Computed values

BaRu2BP (I4mm), (100) surface, 6.0 Å film; PET-OMAD-S (machine-learned potential); surface energy: 1.81 J/m²